Relaxed structures from a DFT study of these cases:
- an As dangling bond (backed by three Ga) with added F near the interface of HfO2 on GaAs(110)
- an As dangling bond (backed by three Ga) near the interface of HfO2 on GaAs(110)

They can include metastable forms and reference structures, such as a clean host or a free molecule. Learned potentials proposed many of the starting structures, and made any amorphous part.

A periodic cell (As48FGa48H3Hf39O78), relaxed in r2SCAN:
217
Lattice="11.3358 0 0 0 12.0234 0 -0.0142 0.5917 27.5038" pbc="T T T"
As 7.037 0.164 0.013
Ga 8.187 2.325 0.122
As 1.238 0.108 0.294
As 6.92 4.479 0.286
Ga 2.813 2.05 0.439
As 1.258 3.999 0.424
Ga 8.568 6.302 0.497
Ga 8.668 10.368 0.455
Ga 2.649 10.158 0.567
As 1.311 8.078 0.735
F 6.043 8.178 0.664
Ga 2.551 5.979 0.827
Ga 5.849 0.228 2.207
As 9.779 2.189 2.205
Ga 11.317 0.238 2.379
As 4.282 2.143 2.416
Ga 11.253 4.105 2.447
Ga 5.675 4.185 2.403
As 4.25 10.319 2.396
As 4.221 6.137 2.549
As 9.913 6.184 2.516
As 9.927 10.251 2.529
Ga 5.409 8.231 2.617
Ga 11.242 8.216 2.691
Ga 8.497 2.166 4.316
As 1.385 0.24 4.419
As 7.053 0.188 4.363
Ga 2.886 2.184 4.438
As 1.399 4.157 4.414
As 7.061 4.155 4.424
As 7.082 8.205 4.395
Ga 2.815 10.275 4.43
Ga 2.784 6.176 4.536
Ga 8.451 6.157 4.464
Ga 8.472 10.245 4.477
As 1.438 8.227 4.561
Ga 5.66 0.19 6.382
As 9.893 2.19 6.355
Ga 5.657 4.18 6.448
Ga 11.32 4.184 6.408
As 9.9 6.198 6.444
Ga 5.649 8.216 6.424
As 4.23 10.223 6.43
Ga 11.323 0.202 6.453
As 4.242 2.183 6.471
As 4.253 6.194 6.49
Ga 11.321 8.207 6.531
As 9.91 10.209 6.473
Ga 8.486 2.193 8.368
As 1.432 4.202 8.382
Ga 8.484 6.199 8.449
As 7.069 8.216 8.433
As 7.087 12.197 8.372
As 1.386 0.189 8.484
Ga 2.818 2.178 8.473
As 7.066 4.191 8.452
Ga 2.845 6.205 8.506
As 1.421 8.194 8.511
Ga 2.814 10.22 8.452
Ga 8.518 10.201 8.493
As 9.957 2.213 10.338
Ga 0.043 4.21 10.372
Ga 5.611 4.187 10.448
As 9.91 6.185 10.444
Ga 5.63 8.245 10.434
Ga 5.653 12.2 10.351
As 4.217 2.165 10.485
As 4.245 6.218 10.522
Ga 0.032 8.155 10.534
As 4.181 10.226 10.47
As 9.974 10.171 10.503
Ga 0.004 12.217 10.544
As 7.262 12.194 12.211
Ga 8.481 2.286 12.259
As 1.504 4.181 12.336
As 7.013 4.202 12.443
Ga 8.371 6.222 12.358
As 7.01 8.238 12.437
Ga 8.556 10.13 12.499
Ga 2.725 10.219 12.503
Ga 2.894 2.142 12.592
Ga 2.956 6.154 12.65
As 1.441 8.124 12.569
As 1.351 12.24 12.641
Ga 5.666 12.116 13.944
As 10.001 2.338 14.208
Ga 11.307 4.499 14.159
As 9.656 6.248 14.409
Ga 11.17 8.197 14.423
As 4.152 10.238 14.413
Ga 5.681 4.175 14.537
Ga 5.638 8.249 14.497
As 4.33 2.077 14.576
Ga 11.113 12.229 14.636
As 4.276 6.197 14.749
As 9.78 10.193 14.682
H 8.946 2.397 15.292
O 1.145 5.048 15.438
O 6.493 11.695 15.599
H 6.611 8.464 15.699
O 7.018 4.144 15.963
O 0.411 8.017 16.313
O 0.089 0.725 16.514
Hf 4.381 11.932 16.624
Hf 8.33 5.631 16.743
Hf 1.583 6.254 16.825
O 8.669 7.905 17.224
O 9.075 3.833 17.304
Hf 10.254 9.072 17.336
O 6.535 6.32 17.449
Hf 7.246 11.626 17.389
O 3.095 1.197 17.473
O 5.867 1.21 17.474
O 2.753 10.758 17.491
Hf 6.942 2.879 17.627
O 8.541 1.324 17.697
Hf 10.401 2.343 17.655
O 2.912 4.923 17.705
O 3.259 7.494 17.652
O 5.392 10.519 17.771
O 8.994 10.669 17.819
O 5.114 3.8 17.88
Hf 4.654 5.953 18.049
O 0.26 5.54 18.06
Hf 1.307 12.196 18.06
O 1.094 2.471 18.204
Hf 3.229 3.025 18.383
Hf 3.73 9.303 18.492
O 0.09 10.423 18.67
O 8.733 5.961 18.751
Hf 7.443 7.584 18.952
O 10.823 0.936 19.136
O 10.65 7.947 19.053
O 5.305 7.783 19.267
O 7.262 11.792 19.498
Hf 10.566 5.944 19.649
Hf 9.337 11.698 19.614
O 7.183 3.234 19.666
O 10.43 3.46 19.674
O 2.181 9.083 19.87
O 7.736 9.285 19.911
O 1.953 0.677 19.985
O 4.371 2.151 20.042
O 2.277 3.748 20.049
O 4.935 5.254 20.011
O 4.247 10.355 20.235
Hf 0.738 2.41 20.438
Hf 0.192 9.161 20.372
Hf 6.31 10.476 20.68
O 7.279 6.826 20.847
Hf 8.799 3.394 20.945
O 8.941 1.252 20.988
Hf 5.552 3.464 20.972
O 0.707 6.393 21.033
O 10.156 10.602 21.089
Hf 3.514 0.598 21.241
O 9.439 5.281 21.238
Hf 5.293 6.818 21.307
O 3.319 7.077 21.48
Hf 2.295 5.161 21.553
O 5.449 12.109 21.623
O 10.075 8.032 21.681
Hf 3.154 9.176 21.761
O 5.333 8.84 21.945
O 0.168 1.281 22.084
O 0.906 3.695 22.103
O 7.239 4.339 22.129
O 1.165 8.924 22.231
O 4.13 4.281 22.251
O 7.559 10.849 22.372
O 2.903 1.882 22.57
Hf 8.215 6.256 22.599
O 3.059 11.079 22.557
O 5.948 2.32 22.719
Hf 9.231 9.565 22.747
Hf 9.676 0.89 22.882
O 9.335 2.992 22.877
Hf 0.246 7.243 23.055
O 5.923 6.513 23.217
O 1.796 5.857 23.375
O 7.79 8.249 23.367
Hf 6.265 12.28 23.422
O 10.032 6.052 23.624
Hf 0.962 2.408 23.741
O 10.066 11.133 23.799
O 3.538 8.889 23.945
Hf 4.233 3.03 23.963
Hf 7.604 3.183 24.024
Hf 5.874 8.672 23.99
O 7.922 1.137 24.068
O 10.321 8.598 24.172
O 5.533 10.62 24.314
O 4.581 0.947 24.483
O 7.837 5.321 24.5
O 10.734 1.437 24.62
Hf 3.419 11.344 24.561
O 1.744 12.444 24.655
O 2.441 3.195 24.846
O 4.008 5.035 24.779
O 0.204 4.191 24.875
O 5.923 3.537 25.03
O 0.986 7.292 25.142
Hf 5.807 5.683 25.201
Hf 2.043 5.235 25.29
O 1.059 9.873 25.344
Hf 9.847 5.055 25.37
Hf 0.009 11.655 25.388
O 5.426 7.601 25.563
Hf 2.68 8.499 25.702
O 8.815 3.358 25.809
Hf 10.846 8.565 26.066
O 3.467 10.31 26.352
O 3.088 6.69 26.488
O 9.904 6.725 26.546
O 10.071 10.4 26.582
H 3.871 2.637 26.806
As 7.549 8.981 27.067

A periodic cell (As48FGa48H3Hf39O78), relaxed in r2SCAN:
217
Lattice="11.3358 0 0 0 12.0234 0 -0.0142 0.5917 27.5038" pbc="T T T"
As 7.037 0.106 0.011
Ga 8.207 2.255 0.095
As 1.25 0.104 0.332
As 6.898 4.34 0.3
Ga 8.634 10.301 0.404
Ga 2.839 2.021 0.452
As 1.367 4.029 0.459
Ga 8.49 6.142 0.604
As 7.311 8.249 0.566
Ga 2.643 10.14 0.594
Ga 2.647 6.032 0.8
As 1.284 8.065 0.752
Ga 5.846 0.162 2.203
As 9.805 2.16 2.201
Ga 11.317 0.198 2.392
As 4.3 2.104 2.438
Ga 11.306 4.06 2.433
Ga 5.664 4.157 2.413
Ga 5.729 8.217 2.42
As 4.313 10.22 2.381
As 4.33 6.199 2.516
As 9.935 6.122 2.578
As 9.915 10.201 2.55
Ga 11.239 8.169 2.698
Ga 8.513 2.145 4.307
As 1.408 0.183 4.431
As 7.071 0.163 4.364
Ga 2.894 2.14 4.435
As 7.066 4.132 4.437
As 1.444 4.155 4.412
Ga 2.869 10.221 4.401
Ga 8.457 6.133 4.504
Ga 2.851 6.178 4.476
As 7.103 8.183 4.488
Ga 8.487 10.203 4.508
As 1.453 8.204 4.567
As 9.916 2.177 6.349
Ga 5.675 0.169 6.378
Ga 0.015 4.169 6.398
Ga 5.665 4.159 6.449
As 4.235 10.208 6.442
Ga 0.015 0.183 6.461
As 4.243 2.166 6.477
As 4.26 6.183 6.487
As 9.922 6.178 6.475
Ga 0.005 8.185 6.535
Ga 5.654 8.201 6.461
As 9.935 10.2 6.503
Ga 8.501 2.182 8.362
As 1.437 4.192 8.39
As 7.089 12.194 8.379
As 1.393 0.183 8.506
Ga 2.829 2.166 8.482
As 7.068 4.182 8.456
Ga 2.849 6.19 8.495
Ga 8.488 6.189 8.465
As 1.427 8.189 8.526
As 7.076 8.21 8.468
Ga 2.82 10.212 8.459
Ga 8.523 10.194 8.508
As 9.948 2.211 10.344
Ga 0.039 4.204 10.376
Ga 5.656 12.199 10.365
As 4.219 2.165 10.495
Ga 5.614 4.181 10.454
As 4.244 6.218 10.515
As 9.905 6.183 10.457
Ga 0.026 8.152 10.545
Ga 5.628 8.243 10.458
As 4.18 10.227 10.484
As 9.968 10.174 10.52
Ga 0.004 12.215 10.562
As 7.246 12.197 12.235
Ga 8.473 2.287 12.269
As 1.499 4.184 12.331
Ga 8.363 6.224 12.371
As 7.003 4.207 12.452
As 7.003 8.243 12.461
Ga 8.552 10.137 12.522
Ga 2.712 10.219 12.513
Ga 2.89 2.146 12.602
Ga 2.948 6.157 12.641
As 1.427 8.129 12.577
As 1.344 12.246 12.657
Ga 5.645 12.121 13.973
As 9.998 2.348 14.205
Ga 11.303 4.507 14.156
As 9.65 6.25 14.412
Ga 11.155 8.204 14.442
As 4.13 10.241 14.425
Ga 5.659 4.179 14.549
Ga 5.611 8.254 14.514
As 4.309 2.086 14.59
As 4.252 6.205 14.733
As 9.767 10.201 14.69
Ga 11.098 12.235 14.658
H 8.946 2.426 15.289
O 1.149 5.079 15.413
O 6.45 11.678 15.627
H 6.578 8.466 15.719
O 6.991 4.143 15.96
O 0.393 8.03 16.322
O 0.077 0.72 16.52
Hf 8.31 5.636 16.748
Hf 4.364 11.912 16.669
Hf 1.578 6.261 16.83
O 8.655 7.897 17.216
O 9.056 3.834 17.294
Hf 10.237 9.06 17.377
Hf 7.243 11.64 17.413
O 3.078 1.19 17.492
O 5.841 1.214 17.489
O 6.505 6.304 17.463
O 2.721 10.748 17.52
Hf 6.915 2.882 17.63
O 8.515 1.334 17.666
Hf 10.382 2.349 17.672
O 2.899 4.917 17.692
O 3.227 7.487 17.675
O 5.365 10.529 17.825
O 8.979 10.662 17.815
O 5.094 3.808 17.904
O 0.252 5.529 18.045
Hf 4.629 5.95 18.098
Hf 1.284 12.198 18.084
O 1.078 2.468 18.207
Hf 3.205 3.024 18.399
Hf 3.684 9.292 18.547
O 8.746 5.963 18.726
O 0.031 10.441 18.735
Hf 7.414 7.568 18.958
O 10.801 0.933 19.139
O 10.647 7.949 19.076
O 5.276 7.8 19.274
O 7.276 11.784 19.502
Hf 10.572 5.942 19.639
Hf 9.352 11.659 19.636
O 7.153 3.224 19.663
O 10.414 3.435 19.656
O 2.148 9.078 19.916
O 7.706 9.264 19.904
O 1.93 0.695 19.999
O 4.857 5.267 20.05
O 4.335 2.165 20.057
O 2.244 3.77 20.052
O 4.206 10.354 20.272
Hf 0.16 9.16 20.447
Hf 0.725 2.422 20.458
Hf 6.279 10.472 20.666
O 7.227 6.693 20.77
Hf 8.779 3.349 20.925
O 8.942 1.233 20.99
Hf 5.516 3.479 20.984
O 0.691 6.388 21.045
O 9.445 5.238 21.197
O 10.118 10.609 21.163
Hf 3.487 0.599 21.267
Hf 5.283 6.865 21.347
O 3.303 7.086 21.495
Hf 2.293 5.178 21.569
O 5.425 12.125 21.605
O 10.111 8.069 21.708
Hf 3.146 9.18 21.828
O 5.337 8.858 21.976
O 0.169 1.292 22.103
O 0.905 3.705 22.128
O 7.224 4.29 22.115
O 4.104 4.268 22.284
O 1.16 8.923 22.289
O 7.5 10.837 22.338
Hf 8.213 6.165 22.544
O 2.89 1.88 22.607
O 3.008 11.098 22.581
O 5.922 2.314 22.735
Hf 9.164 9.571 22.837
Hf 9.681 0.885 22.89
O 9.321 2.985 22.865
O 7.798 8.088 23.03
Hf 0.214 7.247 23.082
O 5.881 6.498 23.234
O 1.793 5.889 23.397
Hf 6.243 12.272 23.411
O 10.022 6.012 23.602
Hf 0.957 2.42 23.768
O 10.098 11.152 23.826
Hf 4.23 3.041 23.997
Hf 7.588 3.159 24.016
Hf 6.12 8.76 24.01
O 3.473 8.871 23.98
O 7.912 1.121 24.061
O 10.256 8.55 24.217
O 5.396 10.646 24.238
O 4.579 0.976 24.521
O 7.835 5.295 24.478
O 10.709 1.47 24.638
Hf 3.413 11.376 24.573
F 7.794 9.768 24.745
O 1.707 12.462 24.694
O 4.013 5.058 24.819
O 2.432 3.223 24.873
O 0.197 4.222 24.93
O 5.93 3.553 25.041
Hf 5.83 5.722 25.18
O 0.892 7.263 25.21
Hf 2.045 5.267 25.3
Hf 9.818 5.076 25.371
O 0.94 9.869 25.377
Hf 11.306 11.687 25.415
O 5.861 7.662 25.608
Hf 2.554 8.552 25.676
O 8.821 3.356 25.811
Hf 10.724 8.578 26.107
O 3.155 6.791 26.449
O 3.398 10.328 26.357
O 9.754 6.748 26.592
O 10.035 10.441 26.654
H 3.898 2.575 26.822

A periodic cell (As48FGa48H3Hf39O78), relaxed in HSE06:
217
Lattice="11.3358 0 0 0 12.0234 0 -0.0142 0.5917 27.5038" pbc="T T T"
As 7.042 0.159 0.016
Ga 8.19 2.322 0.12
As 1.234 0.105 0.294
As 6.923 4.471 0.283
Ga 2.811 2.044 0.438
As 1.262 3.997 0.425
Ga 8.678 10.366 0.449
Ga 8.566 6.296 0.494
Ga 2.648 10.158 0.564
As 1.31 8.075 0.737
F 6.055 8.192 0.684
Ga 2.556 5.976 0.821
Ga 5.851 0.228 2.205
As 9.777 2.189 2.2
Ga 11.315 0.239 2.38
As 4.282 2.141 2.416
Ga 11.251 4.107 2.446
Ga 5.675 4.182 2.399
As 4.243 10.325 2.4
As 4.221 6.135 2.55
As 9.911 6.185 2.515
As 9.927 10.251 2.529
Ga 5.4 8.235 2.63
Ga 11.239 8.216 2.695
Ga 8.497 2.166 4.313
As 1.381 0.242 4.421
As 7.052 0.189 4.362
Ga 2.886 2.183 4.438
As 1.397 4.156 4.412
As 7.059 4.154 4.422
As 7.079 8.207 4.402
Ga 2.811 10.278 4.431
Ga 2.782 6.174 4.536
Ga 8.448 6.158 4.464
Ga 8.47 10.246 4.478
As 1.439 8.227 4.562
Ga 5.66 0.19 6.381
As 9.891 2.191 6.353
Ga 5.658 4.18 6.447
Ga 11.318 4.184 6.408
As 9.899 6.198 6.442
Ga 5.648 8.217 6.428
As 4.228 10.223 6.431
Ga 11.321 0.204 6.455
As 4.241 2.183 6.471
As 4.253 6.194 6.49
Ga 11.321 8.207 6.531
As 9.909 10.209 6.473
Ga 8.485 2.193 8.368
As 1.433 4.203 8.381
Ga 8.484 6.2 8.449
As 7.069 8.216 8.435
As 7.087 12.196 8.372
As 1.384 0.19 8.486
Ga 2.818 2.177 8.475
As 7.065 4.192 8.453
Ga 2.846 6.205 8.505
As 1.422 8.195 8.51
Ga 2.813 10.222 8.453
Ga 8.519 10.201 8.495
As 9.958 2.215 10.336
Ga 0.045 4.212 10.372
Ga 5.61 4.187 10.449
As 9.911 6.185 10.443
Ga 5.63 8.247 10.434
Ga 5.654 12.2 10.352
As 4.218 2.165 10.486
As 4.246 6.22 10.521
Ga 0.035 8.154 10.534
As 4.18 10.228 10.472
As 9.976 10.17 10.502
Ga 0.004 12.218 10.547
As 7.273 12.192 12.204
Ga 8.482 2.29 12.256
As 1.509 4.181 12.333
As 7.012 4.204 12.446
Ga 8.371 6.223 12.356
As 7.01 8.238 12.436
Ga 8.561 10.126 12.5
Ga 2.725 10.221 12.504
Ga 2.895 2.14 12.592
Ga 2.959 6.154 12.647
As 1.443 8.124 12.568
As 1.349 12.242 12.645
Ga 5.681 12.111 13.939
As 10.005 2.347 14.201
Ga 11.316 4.506 14.159
As 9.662 6.253 14.404
Ga 11.178 8.2 14.426
As 4.159 10.242 14.409
Ga 5.683 4.173 14.544
Ga 5.637 8.249 14.497
As 4.342 2.068 14.567
Ga 11.114 12.239 14.638
As 4.274 6.196 14.747
As 9.787 10.197 14.68
H 8.959 2.414 15.292
O 1.139 5.049 15.45
O 6.479 11.695 15.609
H 6.617 8.454 15.7
O 7.013 4.143 15.973
O 0.411 8.022 16.313
O 0.089 0.739 16.514
Hf 4.381 11.941 16.623
Hf 8.328 5.628 16.743
Hf 1.591 6.26 16.826
O 8.667 7.901 17.223
O 9.066 3.826 17.306
Hf 10.249 9.071 17.336
Hf 7.239 11.621 17.395
O 3.092 1.207 17.466
O 5.87 1.208 17.477
O 6.539 6.315 17.457
O 2.756 10.772 17.495
Hf 6.94 2.876 17.636
O 8.542 1.321 17.706
Hf 10.399 2.343 17.659
O 2.92 4.925 17.701
O 3.263 7.496 17.656
O 5.385 10.524 17.77
O 8.987 10.664 17.818
O 5.115 3.8 17.895
O 0.276 5.561 18.073
Hf 4.656 5.952 18.053
Hf 1.31 12.21 18.061
O 1.093 2.471 18.208
Hf 3.226 3.03 18.386
Hf 3.727 9.31 18.491
O 8.739 5.961 18.743
O 0.079 10.431 18.669
Hf 7.445 7.576 18.948
O 10.83 0.942 19.133
O 10.649 7.955 19.058
O 5.305 7.772 19.265
O 7.27 11.782 19.499
Hf 9.341 11.705 19.606
O 7.18 3.229 19.672
O 10.43 3.459 19.673
Hf 10.568 5.951 19.652
O 2.18 9.097 19.872
O 7.715 9.277 19.904
O 1.958 0.688 19.984
O 4.364 2.156 20.048
O 2.273 3.755 20.046
O 4.928 5.255 20.018
O 4.253 10.342 20.233
Hf 0.739 2.415 20.435
Hf 0.189 9.171 20.373
Hf 6.31 10.473 20.683
O 7.276 6.82 20.844
Hf 8.798 3.394 20.943
O 8.951 1.253 20.987
Hf 5.548 3.467 20.976
O 0.704 6.382 21.042
O 10.146 10.602 21.084
Hf 3.516 0.603 21.245
O 9.43 5.282 21.233
Hf 5.293 6.828 21.297
O 3.321 7.078 21.481
Hf 2.298 5.157 21.561
O 5.447 12.108 21.62
O 10.085 8.043 21.677
Hf 3.151 9.175 21.762
O 5.327 8.839 21.949
O 0.169 1.288 22.082
O 0.922 3.688 22.105
O 7.238 4.329 22.127
O 1.166 8.921 22.225
O 4.128 4.27 22.256
O 7.551 10.841 22.373
O 3.063 11.079 22.549
O 2.905 1.876 22.582
Hf 8.206 6.25 22.598
O 5.945 2.318 22.723
Hf 9.23 9.566 22.746
Hf 9.681 0.896 22.882
O 9.328 2.99 22.873
Hf 0.24 7.242 23.05
O 5.928 6.515 23.208
O 1.796 5.864 23.376
O 7.791 8.248 23.363
Hf 6.266 12.277 23.418
O 10.022 6.058 23.622
Hf 0.975 2.399 23.738
O 10.062 11.136 23.793
Hf 4.234 3.022 23.968
Hf 7.603 3.179 24.023
Hf 5.876 8.669 23.987
O 3.534 8.912 23.955
O 7.923 1.136 24.058
O 10.32 8.599 24.167
O 5.538 10.619 24.314
O 4.587 0.939 24.478
O 7.835 5.312 24.493
O 10.744 1.431 24.613
Hf 3.428 11.333 24.556
O 1.746 12.426 24.658
O 2.441 3.197 24.846
O 4.008 5.028 24.781
O 0.206 4.198 24.874
O 5.924 3.537 25.026
O 0.978 7.292 25.14
Hf 5.806 5.677 25.193
Hf 2.041 5.233 25.285
Hf 9.847 5.055 25.363
O 1.049 9.863 25.351
Hf 0.009 11.649 25.383
O 5.442 7.591 25.552
Hf 2.662 8.503 25.705
O 8.816 3.362 25.809
Hf 10.84 8.56 26.06
O 3.457 10.311 26.35
O 3.081 6.695 26.48
O 9.893 6.724 26.541
O 10.067 10.396 26.573
H 3.877 2.626 26.806
As 7.54 8.98 27.077

A periodic cell (As48FGa48H3Hf39O78, charge -1, net moment 1 μB), relaxed in HSE06:
217
Lattice="11.3358 0 0 0 12.0234 0 -0.0142 0.5917 27.5038" pbc="T T T"
Ga 8.198 2.263 0.099
As 1.237 0.117 0.322
As 6.89 4.355 0.286
Ga 2.825 2.045 0.447
As 1.331 4.039 0.442
Ga 8.636 10.34 0.406
Ga 8.493 6.146 0.611
As 7.293 8.267 0.57
Ga 2.631 10.157 0.583
As 1.271 8.073 0.743
Ga 2.627 6.034 0.79
Ga 5.833 0.177 2.196
As 9.795 2.17 2.193
Ga 11.311 0.21 2.394
As 4.291 2.111 2.427
Ga 11.299 4.076 2.449
Ga 5.654 4.165 2.406
Ga 5.687 8.225 2.435
As 4.296 10.233 2.372
As 4.309 6.197 2.505
As 9.9 10.222 2.525
As 9.936 6.128 2.562
Ga 11.225 8.194 2.704
Ga 8.502 2.152 4.301
As 1.404 0.195 4.42
As 7.064 0.164 4.353
Ga 2.897 2.147 4.44
As 1.448 4.146 4.407
As 7.063 4.14 4.423
Ga 2.857 10.231 4.398
Ga 8.455 6.148 4.497
Ga 2.839 6.181 4.478
As 7.085 8.188 4.463
Ga 8.477 10.211 4.496
As 1.449 8.204 4.556
As 9.914 2.175 6.338
Ga 5.676 0.168 6.373
Ga 0.014 4.169 6.394
Ga 5.666 4.162 6.444
As 4.238 10.203 6.429
Ga 0.007 0.182 6.451
As 4.253 2.159 6.475
As 4.262 6.177 6.478
As 9.922 6.176 6.46
Ga 0.004 8.188 6.531
Ga 5.657 8.199 6.453
As 9.929 10.194 6.482
Ga 8.503 2.178 8.353
As 1.444 4.184 8.382
Ga 2.824 10.21 8.449
As 7.101 12.181 8.37
Ga 2.832 2.16 8.476
As 7.076 4.175 8.45
Ga 2.855 6.188 8.491
Ga 8.496 6.184 8.457
As 1.433 8.181 8.514
As 7.082 8.201 8.455
Ga 8.531 10.186 8.497
As 1.393 12.2 8.492
As 9.96 2.202 10.334
Ga 0.05 4.197 10.368
Ga 5.621 4.175 10.447
Ga 5.639 8.236 10.446
Ga 5.667 12.189 10.354
As 4.229 2.153 10.489
As 4.254 6.208 10.509
As 9.918 6.172 10.451
Ga 0.04 8.144 10.535
As 4.188 10.218 10.473
As 9.981 10.16 10.507
Ga 0.01 12.207 10.55
As 7.271 12.185 12.218
Ga 8.484 2.283 12.257
As 1.514 4.172 12.325
As 7.013 4.197 12.449
Ga 8.374 6.216 12.361
As 7.014 8.233 12.448
Ga 8.566 10.122 12.507
Ga 2.726 10.212 12.504
Ga 2.9 2.132 12.592
Ga 2.962 6.148 12.632
As 1.442 8.117 12.57
As 1.351 12.235 12.648
Ga 5.673 12.105 13.956
As 10.011 2.345 14.197
Ga 11.321 4.503 14.151
As 9.665 6.246 14.404
Ga 11.175 8.199 14.433
As 4.151 10.236 14.415
Ga 5.669 4.17 14.544
Ga 5.627 8.243 14.502
As 4.333 2.064 14.572
Ga 11.114 12.235 14.646
As 4.26 6.194 14.731
As 9.788 10.195 14.681
H 8.964 2.422 15.285
O 1.147 5.06 15.43
O 6.457 11.68 15.626
H 6.602 8.441 15.71
O 6.995 4.137 15.966
O 0.402 8.027 16.317
O 0.085 0.731 16.514
Hf 4.367 11.924 16.648
Hf 8.315 5.628 16.738
Hf 1.59 6.261 16.821
O 8.658 7.893 17.208
O 9.053 3.824 17.291
Hf 10.235 9.06 17.359
Hf 7.233 11.628 17.413
O 3.082 1.203 17.477
O 5.851 1.21 17.484
O 6.515 6.298 17.462
O 2.73 10.764 17.512
Hf 6.92 2.877 17.633
O 8.524 1.326 17.684
Hf 10.386 2.346 17.665
O 2.912 4.921 17.688
O 3.236 7.489 17.669
O 5.363 10.533 17.804
O 8.973 10.655 17.809
O 5.101 3.806 17.908
O 0.275 5.552 18.057
Hf 4.636 5.951 18.088
Hf 1.295 12.214 18.075
O 1.084 2.472 18.203
Hf 3.21 3.031 18.397
Hf 3.688 9.299 18.534
O 8.757 5.962 18.711
O 0.025 10.45 18.717
Hf 7.42 7.558 18.945
O 10.818 0.941 19.131
O 10.647 7.959 19.069
O 5.278 7.787 19.261
O 7.283 11.772 19.501
O 10.417 3.436 19.648
Hf 10.577 5.955 19.636
Hf 9.358 11.675 19.613
O 7.154 3.222 19.663
O 2.15 9.098 19.904
O 7.682 9.252 19.893
O 1.944 0.711 19.988
O 2.247 3.777 20.046
O 4.857 5.27 20.047
O 4.339 2.175 20.053
O 4.225 10.334 20.258
Hf 0.729 2.43 20.446
Hf 0.16 9.174 20.432
Hf 6.285 10.468 20.672
O 7.226 6.686 20.758
Hf 8.782 3.354 20.916
O 8.952 1.238 20.978
Hf 5.518 3.488 20.984
O 0.693 6.382 21.043
O 10.109 10.614 21.139
O 9.44 5.243 21.186
Hf 3.493 0.619 21.263
Hf 5.286 6.873 21.331
O 3.308 7.092 21.488
Hf 2.295 5.18 21.571
O 5.423 12.124 21.598
O 10.123 8.084 21.692
Hf 3.141 9.185 21.82
O 5.329 8.858 21.982
O 0.168 1.306 22.089
O 0.914 3.707 22.117
O 7.228 4.282 22.107
O 4.106 4.269 22.281
O 1.158 8.926 22.264
O 7.492 10.829 22.343
Hf 8.205 6.164 22.538
O 3.004 11.11 22.547
O 2.887 1.891 22.601
O 5.913 2.317 22.729
Hf 9.174 9.577 22.823
Hf 9.685 0.896 22.881
O 9.315 2.986 22.853
O 7.808 8.094 23.01
Hf 0.211 7.254 23.072
O 5.901 6.496 23.212
O 1.793 5.902 23.39
Hf 6.234 12.277 23.407
O 10.012 6.027 23.595
Hf 0.963 2.421 23.755
O 10.095 11.164 23.808
O 7.91 1.125 24.04
Hf 4.228 3.04 23.994
Hf 7.594 3.162 24.018
Hf 6.138 8.765 23.996
O 3.421 8.932 23.979
O 10.263 8.562 24.198
O 5.397 10.645 24.228
O 4.57 0.966 24.497
O 7.836 5.294 24.468
O 10.714 1.474 24.62
Hf 3.407 11.353 24.552
F 7.798 9.755 24.748
O 1.705 12.452 24.678
O 4.013 5.058 24.816
O 2.427 3.234 24.857
O 0.194 4.234 24.91
O 5.93 3.558 25.023
Hf 5.827 5.722 25.171
O 0.879 7.273 25.197
Hf 2.039 5.271 25.294
Hf 9.818 5.087 25.365
O 0.921 9.876 25.377
Hf 11.304 11.693 25.411
O 5.846 7.663 25.576
Hf 2.528 8.562 25.686
O 8.82 3.368 25.804
Hf 10.708 8.59 26.099
O 3.383 10.337 26.346
O 3.134 6.795 26.434
O 9.735 6.766 26.573
O 10.023 10.453 26.637
H 3.883 2.603 26.809
As 7.003 0.708 27.497
